Calculated properties

Hg2SO4 (P2/c) by r²SCAN+D4 → density 7.10 g/cm³, energy above competing phases -70 meV/atom